Simulation summary

| Compound | Space group | Theory | Magnetic moment per atom [μB/atom] |
|---|---|---|---|
| SrTa<sub>2</sub>O<sub>6</sub> (strontium metatantalate) | Pbcn | HSE06 | 0.0 |